First-principles data

TaWSe4, neutral Ta vacancy in a sheet, 36-atom cell | GGA-PBE | thickness between the outermost atoms: 3.572 Å | average outward displacement of the defect's nearest neighbors: 0.060 Å | maximum host-atom displacement: 0.160 Å
WNbS2Te2, Ta substitutional on Nb (TaNb) in a sheet, 16.7% Ta doping | r²SCAN | thickness between the outermost atoms: 3.369 Å | mean distance between the dopant and its 6 nearest neighbours: 2.620 Å | relative change in area per atom: -0.136 %
ScSb3Se2Te4, neutral Te-on-Se antisite defect (TeSe) (3-fold site) in a sheet, 20-site supercell | GGA-PBE | thickness between the outermost atoms: 7.331 Å | average outward displacement of the defect's nearest neighbors: 0.112 Å | maximum host-atom displacement: 0.180 Å
Ge2SSe, Al substitutional on Ge (AlGe) (next to 2 S and 1 Se) in a sheet, 12.5% Al doping | GGA-PBEsol | thickness between the outermost atoms: 2.907 Å | mean distance between the dopant and its 3 nearest neighbours: 2.415 Å | relative change in area per atom: -0.736 %
ZrPbS2F2, neutral Pb-on-Zr antisite defect (PbZr) in a sheet, 24-site supercell | GGA-PBEsol | thickness between the outermost atoms: 6.105 Å | average outward displacement of the defect's nearest neighbors: 0.542 Å | maximum host-atom displacement: 1.882 Å
V2ZrO6H2 [P-3m1], ultrathin sheet, 2 layers thick | PBE+D3(BJ) | thickness between the outermost atoms: 12.22 Å | average spacing between adjacent layers: 5.666 Å
H2P2ZrO6, neutral H vacancy (VH) in a sheet, 33-site supercell | GGA-PBE | thickness between the outermost atoms: 6.104 Å | average outward displacement of the defect's nearest neighbors: -0.006 Å | maximum host-atom displacement: 0.018 Å
ZrSSe, neutral Se vacancy (VSe) (site 2 of 3) in a sheet, 24-site supercell | GGA-PBE | thickness between the outermost atoms: 3.455 Å | average outward displacement of the defect's nearest neighbors: 0.386 Å | maximum host-atom displacement: 0.391 Å
InSbSe3, neutral In vacancy (VIn) in a sheet, 35-site supercell | r²SCAN | thickness between the outermost atoms: 6.785 Å | average outward displacement of the defect's nearest neighbors: -0.104 Å | maximum host-atom displacement: 0.479 Å
CaH2O2 [P-3m1], sheet, 1 layer | r2SCAN+D3(BJ) | thickness between the outermost atoms: 4.209 Å | cell parameter a: 3.585 Å
PbSn3O4, neutral Pb vacancy (VPb) in a sheet, 32-site supercell | GGA-PBEsol | thickness between the outermost atoms: 2.798 Å | average outward displacement of the defect's nearest neighbors: 0.050 Å | maximum host-atom displacement: 1.101 Å
gallium monoselenide, neutral Se-on-Ga antisite defect (SeGa) in a sheet, 36-site supercell | GGA-PBEsol | thickness between the outermost atoms: 4.922 Å | average outward displacement of the defect's nearest neighbors: 0.209 Å | maximum host-atom displacement: 0.244 Å
WSSe, Bi substitutional on Se (BiSe) in a sheet, 8.33% Bi doping | r²SCAN | thickness between the outermost atoms: 3.722 Å | mean distance between the dopant and its 3 nearest neighbours: 2.871 Å | relative change in area per atom: 0.127 %
BiSb3SeTe5, neutral Te vacancy (VTe) (site 2 of 5) in a sheet, 20-site supercell | GGA-PBEsol | thickness between the outermost atoms: 7.319 Å | average outward displacement of the defect's nearest neighbors: -0.071 Å | maximum host-atom displacement: 0.206 Å
Bi2Te2Se, neutral Bi-on-Te antisite defect (BiTe) in a sheet, 35-site supercell | GGA-PBE | thickness between the outermost atoms: 7.544 Å | average outward displacement of the defect's nearest neighbors: -0.094 Å | maximum host-atom displacement: 0.094 Å
GaTlSSe, As substitutional on S (AsS) in a sheet, 11.1% As doping | GGA-PBE | thickness between the outermost atoms: 5.612 Å | mean distance between the dopant and its 3 nearest neighbours: 2.493 Å | relative change in area per atom: -1.287 %
tin(IV) oxide, P substitutional on O (PO) in a sheet, 12.5% P doping | r²SCAN | thickness between the outermost atoms: 2.822 Å | relative change in area per atom: 2.661 %
HfSSe, neutral Hf vacancy (VHf) (next to 4 S and 2 Se) in a sheet, 27-site supercell | GGA-PBEsol | thickness between the outermost atoms: 3.631 Å | average outward displacement of the defect's nearest neighbors: 0.328 Å | maximum host-atom displacement: 1.600 Å
gold, thin (111)-oriented layer, ca. 12 Å thick, outermost gold exchanged for iron | GGA-PBEsol (remark: doubtful) | thickness between the outermost atoms: 8.895 Å | separation between a replacement atom and the closest atom in the rest of the thin film: 2.648 Å
platinum ditelluride, In substitutional on Pt (InPt) in a sheet, 25% In doping | GGA-PBE | thickness between the outermost atoms: 3.015 Å | mean distance between the dopant and its 6 nearest neighbours: 2.945 Å | relative change in area per atom: 1.561 %
PtZrSe2Te2, Bi substitutional on Te (BiTe) (next to 2 Pt and 1 Zr) in a sheet, 12.5% Bi doping | GGA-PBE | thickness between the outermost atoms: 3.537 Å | mean distance between the dopant and its 3 nearest neighbours: 2.886 Å | relative change in area per atom: 0.656 %
carbon, B on a lattice site (BC) in a sheet, with 12.5% boron and +2% equibiaxial strain in the sheet plane | GGA-PBEsol | thickness between the outermost atoms: 0.000 Å | mean distance between the dopant and its 3 nearest neighbours: 1.489 Å | relative change in area per atom: 0.000 %
As4S3Se3, neutral As-on-S antisite defect (AsS) (site 2 of 3) in a sheet, 30-site supercell | GGA-PBE | thickness between the outermost atoms: 5.783 Å | average outward displacement of the defect's nearest neighbors: -0.055 Å | maximum host-atom displacement: 0.128 Å
platinum(IV) selenide, neutral Se-on-Pt antisite defect (SePt) in a sheet, 36-site supercell | GGA-PBE | thickness between the outermost atoms: 2.814 Å | average outward displacement of the defect's nearest neighbors: 0.142 Å | maximum host-atom displacement: 0.144 Å
calcium hydride bromide [P4/nmm], ultrathin sheet, 3 layers thick | PBE+D3(BJ) (remark: doubtful) | thickness between the outermost atoms: 20.70 Å | average spacing between adjacent layers: 7.725 Å
As2Sb2Se3Te3, neutral As-on-Se antisite defect (AsSe) (next to 1 Sb) in a sheet, 30-site supercell | GGA-PBE | thickness between the outermost atoms: 4.092 Å | average outward displacement of the defect's nearest neighbors: 0.007 Å | maximum host-atom displacement: 0.229 Å
AuHO2 [Pmn21], ultrathin sheet, 5 layers thick | rVV10 | thickness between the outermost atoms: 14.67 Å | average spacing between adjacent layers: 3.363 Å
cupric telluride, P substitutional on Te (PTe) in a sheet, 6.25% P doping | GGA-PBE | thickness between the outermost atoms: 4.007 Å | mean distance between the dopant and its 4 nearest neighbours: 2.404 Å | relative change in area per atom: -2.527 %
titanium(II) hydride, thin (111)-oriented layer, ca. 10 Å thick, outermost hydrogen exchanged for chlorine | GGA-PBE | thickness between the outermost atoms: 11.18 Å | separation between a replacement atom and the closest atom in the rest of the thin film: 2.435 Å
Ca2SrF6, thin (110)-oriented layer, film thickness ~10 Å, {111}-oriented with respect to the parent cubic axes, H in place of the outermost F | GGA-PBE | thickness between the outermost atoms: 8.200 Å | separation between a replacement atom and the closest atom in the rest of the thin film: 2.386 Å
stannic selenide, Bi substitutional on Sn (BiSn) in a sheet, 8.33% Bi doping | GGA-PBE | thickness between the outermost atoms: 3.264 Å | mean distance between the dopant and its 6 nearest neighbours: 2.878 Å | relative change in area per atom: 0.816 %
SnZrS2Se2, neutral Se vacancy (VSe) in a sheet, 36-site supercell | GGA-PBE | thickness between the outermost atoms: 3.446 Å | average outward displacement of the defect's nearest neighbors: 0.358 Å | maximum host-atom displacement: 0.406 Å